First-principles data

Q: What does PET-MAD-S 1.6 (machine-learned potential) give for the (100) face of Sr2ZrTiO6 (I4/m) (8.4 Å film)?
A: The specific surface energy is 1.25 J/m2.

Task: estimate the MACE-MPA-0 (machine-learned potential) result for the (010) face of InGa3As3Sb (Cm) (8.3 Å film).
Answer: specific surface energy 0.44 J/m2